{"formula": "reaction Al(CH3)* + H* → Al* + CH4* on Al-terminated γ-TiAl(110)", "xc": "rev-vdW-DF2", "remark": "this method missed its lab check", "activation energy E_a (reference: reactants adsorbed separately) [eV]": 2.26}
{"formula": "reaction H₂O* + Cl* → HCl* + OH* on Ru/Si-terminated CsCl-type RuSi(110)", "xc": "RPBE//rev-vdW-DF2", "remark": "the top lies below the separated reactants or products", "activation energy E_a (reference: reactants adsorbed separately) [eV]": 0.30}
{"formula": "surface reaction MoO₂Cl₂* + B* ⟶ MoO₂Cl* + BCl* on the Mo(111) slab", "xc": "rev-vdW-DF2", "remark": "this method missed its lab check; the barrier may be too low, as DFT didn't follow the whole path", "activation energy E_a (reference: reactants adsorbed separately) [eV]": 0.82}
{"formula": "surface reaction CH₂C* + O* ⟶ CHC* + OH* on the Ni(111) slab", "xc": "RPBE//rev-vdW-DF2", "activation energy E_a (reference: reactants adsorbed separately) [eV]": 1.48}